RbLiCdSe2 (I-4m2) by PBEsol => Debye characteristic temperature from elastic data 188.8 K
Li2GeO3 (Cc) by PBEsol => Debye characteristic temperature from elastic data 497.9 K